DFT results

| Compound | Space group | Case | Functional | Result |
|---|---|---|---|---|
| Li3Au3PAs | P3m1 | - | PBEsol | density of states within about 0.2 eV of the Fermi energy 0.121 states/eV per atom |
| CsRbTeI6 | F-43m | - | PBEsol | me* 0.23 m₀ |
| ordered Hf0.5Zr0.5N | P4/mmm | - | PBE | density of states within about 0.2 eV of the Fermi energy 0.311 states/eV per atom; ⟨vF⟩ 10.13 10⁵ m/s; G_VRH 156.7 GPa; modulus of elasticity (Hill average) 391.6 GPa; single-crystal elastic constant C11 465.4 GPa; single-crystal elastic constant C12 214.3 GPa |
| YSc4N5 | R-3m | -3% biaxial strain in the (0001) plane | PET-OMAD-S (machine-learned potential) | strain energy 31.75 meV/atom; ⟨σ∥⟩ (tension positive) -14.84 GPa |